Simulation summary

PBEsol + transition-state theory with r2SCAN vibrations predicts that Au-Al divacancy in AuAl [P21/m] (cell with β = 92°) (remark: the same calculation in r2SCAN missed its lab check on diffusion in compounds; a lower path may exist) has a log10 of the defect's own diffusion coefficient in cm²/s at 300 °C across (100) of -8.6.
r2SCAN + transition-state theory with r2SCAN vibrations predicts that an Al<sub>i</sub> center in cubic Al<sub>2</sub>Sc [Fd-3m, #227] (remark: this method missed its lab check on diffusion in compounds; a lower path may exist) has a log10 D<sub>d</sub> (D<sub>d</sub> in cm²/s, diffusivity of the defect itself, T = 300 °C) of -3.5.
PBEsol + transition-state theory with r2SCAN vibrations gives interstitial Al in Cu2Al3 [P-3m1] (remark: the same calculation in r2SCAN missed its lab check on diffusion in compounds) a log10 D<sub>defect</sub> (cm²/s) at 300 °C, in-plane (⊥ c) of -6.0.
r2SCAN + transition-state theory with r2SCAN vibrations predicts that a v<sub>Si</sub> center in hexagonal TaSi<sub>2</sub> [P6<sub>2</sub>22, #180] (remark: this method missed its lab check on diffusion in compounds) has a log10 of the defect diffusion coefficient along the c axis in cm²/s at 300 °C of -10.1.
r2SCAN + transition-state theory with r2SCAN vibrations gives a Hf<sub>i</sub> center in tetragonal Hf<sub>2</sub>Si [I4/mcm, #140] (remark: this method missed its lab check on diffusion in compounds; a lower path may exist) a log10 D<sub>defect</sub> (cm²/s) at 300 °C, in-plane (⊥ c) of -5.0.
r2SCAN + transition-state theory with r2SCAN vibrations gives a Lu<sub>i</sub> center in orthorhombic LuSi [Cmcm, #63] (remark: this method missed its lab check on diffusion in compounds; its lowest form is Lu on Si's site plus Si interstitial) a log₁₀ of the defect's own diffusivity parallel to b (cm²/s, not multiplied by defect concentration) at 300 °C of -15.3.
RPBE + transition-state theory with r2SCAN vibrations gives Si_Rh-V_Rh pair in orthorhombic RhSi [Pnma, #62] (remark: the same calculation in r2SCAN missed its lab check on diffusion in compounds; a lower path may exist) a log₁₀ of the defect's own diffusivity parallel to b (cm²/s, not multiplied by defect concentration) at 300 °C of -21.7.
PBEsol + transition-state theory with r2SCAN vibrations gives the Si monovacancy on the Ca termination of CrB-type CaSi(010) (ideal bulk truncation, energetically most favorable termination) (remark: the same calculation in r2SCAN missed its lab check on pure metals' adatoms; uses lower magnetic states in which it wasn't relaxed) a log10 of the defect diffusion coefficient in cm²/s at 300 °C perpendicular to [001] of -26.5, a log10 of the surface mass-transport diffusivity δD (cm³/s) at 100 °C across [001], stoichiometric crystal of -66.6, a log10 of the surface mass-transport diffusivity δD (cm³/s) at 300 °C across [001], stoichiometric crystal of -46.0 and a log10 of the surface mass-transport diffusivity δD (cm³/s) at 400 °C across [001], stoichiometric crystal of -40.2.
r2SCAN + transition-state theory with r2SCAN vibrations gives an Al<sub>i</sub> center in orthorhombic HfAl [Cmcm, #63] (remark: this method missed its lab check on diffusion in compounds) a log10 of the defect diffusion coefficient along the c axis in cm²/s at 300 °C of -14.6.
PBEsol + transition-state theory with r2SCAN vibrations gives Si_Ni-V_Ni pair in orthorhombic Ni<sub>2</sub>Si [Pnma, #62] (remark: the same calculation in r2SCAN missed its lab check on diffusion in compounds) a base-10 logarithm of the a-axis defect diffusivity in cm²/s at 300 °C of -14.7.
RPBE + transition-state theory with r2SCAN vibrations predicts that the Si adatom on Si/Ti-terminated FeB-type TiSi(001) (ideal cut, lowest-energy termination) (remark: the same calculation in r2SCAN missed its lab check on pure metals' adatoms; this ideal face wouldn't be stable in equilibrium) has a log10 of the defect diffusivity along [010] in cm²/s at 300 °C of -10.0.
r2SCAN + transition-state theory with r2SCAN vibrations gives Si_Ru-V_Ru pair in orthorhombic Ru<sub>2</sub>Si [Pnma, #62] (remark: this method missed its lab check on diffusion in compounds; a lower path may exist) a base-10 logarithm of the a-axis defect diffusivity in cm²/s at 300 °C of -15.4.
r2SCAN + transition-state theory with r2SCAN vibrations predicts that Si_Zr-V_Zr pair in orthorhombic ZrSi [Cmcm, #63] (remark: this method missed its lab check on diffusion in compounds; a lower path may exist) has a base-10 logarithm of the a-axis defect diffusivity in cm²/s at 300 °C of -26.4.
PBEsol + transition-state theory with r2SCAN vibrations predicts that the Si atom adsorbed on the Si-terminated C49-TiSi<sub>2</sub>(010) surface (ideal bulk truncation, energetically most favorable termination) (remark: the same calculation in r2SCAN missed its lab check on pure metals' adatoms; this ideal face wouldn't be stable in equilibrium) has a log10 of the defect diffusivity along [100] in cm²/s at 300 °C of -10.5.
PBEsol + transition-state theory with r2SCAN vibrations predicts that the Al adatom on Al-terminated θ-CuAl2(211) (ideal cut, lowest-energy termination) (remark: the same calculation in r2SCAN missed its lab check on pure metals' adatoms; this ideal face wouldn't be stable in equilibrium) has a log10 of the defect diffusion coefficient in cm²/s at 300 °C perpendicular to [-111] of -9.0, a log10 of the surface mass-transport diffusivity δD (cm³/s) at 100 °C across [-111], stoichiometric crystal of -24.0, a log10 of the surface mass-transport diffusivity δD (cm³/s) at 300 °C across [-111], stoichiometric crystal of -18.5 and a log10 of the surface mass-transport diffusivity δD (cm³/s) at 400 °C across [-111], stoichiometric crystal of -17.0.
PBEsol + transition-state theory with r2SCAN vibrations gives Al_Mo-V_Mo pair in monoclinic Al<sub>8</sub>Mo<sub>3</sub> [C2/m, #12] (β = 101°) (remark: the same calculation in r2SCAN missed its lab check on diffusion in compounds; a lower path may exist; an unusually large prefactor, for which the harmonic approximation is untested) a base-10 logarithm of the a-axis defect diffusivity in cm²/s at 300 °C of -45.3.
RPBE + transition-state theory with r2SCAN vibrations gives a Mo<sub>i</sub> center in cubic Mo<sub>3</sub>Al [Pm-3n, #223] (remark: the same calculation in r2SCAN missed its lab check on diffusion in compounds) a log10 D<sub>d</sub> (D<sub>d</sub> in cm²/s, diffusivity of the defect itself, T = 300 °C) of -5.8.
r2SCAN + transition-state theory with r2SCAN vibrations gives a vacancy on the hcp Ru(10-12) surface (ideal bulk truncation, energetically most favorable termination) (remark: this method missed its lab check on pure metals' adatoms; uses lower magnetic states in which it wasn't relaxed) a log10 of the defect diffusivity along [010] in cm²/s at 300 °C of -12.6, a lg(δD) for surface mass transport along [010], δD in cm³/s, T = 100 °C of -37.0, a lg(δD) for surface mass transport along [010], δD in cm³/s, T = 300 °C of -27.7 and a lg(δD) for surface mass transport along [010], δD in cm³/s, T = 400 °C of -25.1.
RPBE + transition-state theory with r2SCAN vibrations predicts that an Al<sub>i</sub> center in cubic LiAl [Fd-3m, #227] (remark: the same calculation in r2SCAN missed its lab check on diffusion in compounds; its lowest form is Al on Li's site plus Li interstitial) has a log10 D<sub>d</sub> (D<sub>d</sub> in cm²/s, diffusivity of the defect itself, T = 300 °C) of -4.0.
PBEsol + transition-state theory with r2SCAN vibrations predicts that the Si vacancy on Sc/Si-terminated CrB-type ScSi(010) (ideal cut, lowest-energy termination) (remark: the same calculation in r2SCAN missed its lab check on pure metals' adatoms; uses lower magnetic states in which it wasn't relaxed) has a log10 of the defect diffusivity along [001] in cm²/s at 300 °C of -25.1, a log10(δD_s / cm³ s⁻¹) at 100 °C along [001], stoichiometric crystal of -72.2, a log10(δD_s / cm³ s⁻¹) at 300 °C along [001], stoichiometric crystal of -49.5 and a log10(δD_s / cm³ s⁻¹) at 400 °C along [001], stoichiometric crystal of -43.2.
PBEsol + transition-state theory with r2SCAN vibrations predicts that interstitial Al in Ni5Al3 [Cmmm] (with the a axis shorter than b) (remark: the same calculation in r2SCAN missed its lab check on diffusion in compounds; its lowest form is Al on Ni's site plus Ni interstitial; a lower path may exist) has a log₁₀ of the defect's own diffusivity parallel to b (cm²/s, not multiplied by defect concentration) at 300 °C of -14.8.
RPBE + transition-state theory with r2SCAN vibrations gives the vacancy left by removing one Al atom from the Al-terminated (100) surface of CsCl-type RuAl (ideal bulk truncation, energetically most favorable termination) (remark: the same calculation in r2SCAN missed its lab check on pure metals' adatoms; uses lower magnetic states in which it wasn't relaxed) a log10[D<sub>defect</sub> (cm²/s)] at T = 300 °C of -13.6, a log10 of the surface-layer thickness–diffusivity product for mass transport (δD, cm^3 s^-1), 100 °C, at exact stoichiometry of -42.1, a log10 of the surface-layer thickness–diffusivity product for mass transport (δD, cm^3 s^-1), 300 °C, at exact stoichiometry of -30.3 and a log10 of the surface-layer thickness–diffusivity product for mass transport (δD, cm^3 s^-1), 400 °C, at exact stoichiometry of -27.0.
RPBE + transition-state theory with r2SCAN vibrations gives the Si adatom on the terminating Si layer of I4/mmm-phase Pt<sub>2</sub>Si(110) (ideal bulk truncation, energetically most favorable termination) (remark: the same calculation in r2SCAN missed its lab check on pure metals' adatoms) a log10 of the defect diffusion coefficient in cm²/s at 300 °C perpendicular to [-110] of -5.0, a log10 of the surface mass-transport diffusivity δD (cm³/s) at 100 °C across [-110], stoichiometric crystal of -34.3, a log10 of the surface mass-transport diffusivity δD (cm³/s) at 300 °C across [-110], stoichiometric crystal of -26.0 and a log10 of the surface mass-transport diffusivity δD (cm³/s) at 400 °C across [-110], stoichiometric crystal of -23.7.
RPBE + transition-state theory with r2SCAN vibrations predicts that the Al adatom on the Al-terminated D0_22 Al<sub>3</sub>Nb(001) surface (ideal bulk truncation, energetically most favorable termination) (remark: the same calculation in r2SCAN missed its lab check on pure metals' adatoms; this ideal face wouldn't be stable in equilibrium) has a log10[D<sub>defect</sub> (cm²/s)] at T = 300 °C of -8.5.
r2SCAN + transition-state theory with r2SCAN vibrations gives Zr on Al's site paired with one Al vacancy in ZrAl [Cmcm] (remark: this method missed its lab check on diffusion in compounds; a lower path may exist; uses lower magnetic states in which it wasn't relaxed) a log₁₀ of the defect's own diffusivity parallel to b (cm²/s, not multiplied by defect concentration) at 300 °C of -23.1.
RPBE + transition-state theory with r2SCAN vibrations predicts that Si on Y's site paired with one Y vacancy in YSi [Cmcm] (remark: the same calculation in r2SCAN missed its lab check on diffusion in compounds; a lower path may exist) has a log10 of the defect diffusion coefficient along the c axis in cm²/s at 300 °C of -15.5.
PBEsol + transition-state theory with r2SCAN vibrations predicts that interstitial V in VSi2 [P6222] (remark: the same calculation in r2SCAN missed its lab check on diffusion in compounds; a lower path may exist) has a log10 D<sub>defect</sub> (cm²/s) at 300 °C, in-plane (⊥ c) of -13.6.
r2SCAN + transition-state theory with r2SCAN vibrations predicts that the Cu adatom on CuAl(110) (C2/m, Al termination) (ideal bulk cut, most stable termination, unit cell with β = 125°) (remark: this method missed its lab check on pure metals' adatoms; its lowest form is Cu on Al's site plus Al adatom; this ideal face wouldn't be stable in equilibrium) has a log10 of the defect diffusivity along [1-10] in cm²/s at 300 °C of -7.8, a log10(δD_s / cm³ s⁻¹) at 100 °C along [1-10], stoichiometric crystal of -22.7, a log10(δD_s / cm³ s⁻¹) at 300 °C along [1-10], stoichiometric crystal of -18.0 and a log10(δD_s / cm³ s⁻¹) at 400 °C along [1-10], stoichiometric crystal of -16.7.
PBEsol + transition-state theory with r2SCAN vibrations predicts that a Si<sub>i</sub> center in tetragonal Ta<sub>2</sub>Si [I4/mcm, #140] (remark: the same calculation in r2SCAN missed its lab check on diffusion in compounds) has a log10 of the defect diffusion coefficient along the c axis in cm²/s at 300 °C of -10.5.
RPBE + transition-state theory with r2SCAN vibrations gives an Al<sub>i</sub> center in rhombohedral Al<sub>5</sub>Mo [R-3c, #167] (remark: the same calculation in r2SCAN missed its lab check on diffusion in compounds) a log10 D<sub>defect</sub> (cm²/s) at 300 °C, in-plane (⊥ c) of -4.1.
RPBE + transition-state theory with r2SCAN vibrations gives Zr_ads on Si-terminated C49-ZrSi<sub>2</sub>(021) (unreconstructed) (remark: the same calculation in r2SCAN missed its lab check on pure metals' adatoms; a lower form of the defect may exist; uses lower magnetic states in which it wasn't relaxed; another, rearranged cut of this plane is lower; this ideal face wouldn't be stable in equilibrium) a log10 of the defect diffusivity along [100] in cm²/s at 300 °C of -13.1, a log10(δD_s / cm³ s⁻¹) at 100 °C along [100], stoichiometric crystal of -51.1, a log10(δD_s / cm³ s⁻¹) at 300 °C along [100], stoichiometric crystal of -36.5 and a log10(δD_s / cm³ s⁻¹) at 400 °C along [100], stoichiometric crystal of -32.4.
r2SCAN + transition-state theory with r2SCAN vibrations predicts that the Mo vacancy on Mo/Si-terminated A15 Mo3Si(100) (ideal cut, lowest-energy termination) (remark: this method missed its lab check on pure metals' adatoms) has a defect diffusion coefficient at 300 °C along the slower of two perpendicular surface axes (log10 of the value in cm²/s) of -27.7, a log10 of the smaller surface mass-transport diffusivity δD (cm³/s) of two orthogonal in-plane directions, at 100 °C for a crystal of stoichiometric composition of -60.2, a log10 of the smaller surface mass-transport diffusivity δD (cm³/s) of two orthogonal in-plane directions, at 300 °C for a crystal of stoichiometric composition of -42.1 and a log10 of the smaller surface mass-transport diffusivity δD (cm³/s) of two orthogonal in-plane directions, at 400 °C for a crystal of stoichiometric composition of -37.1.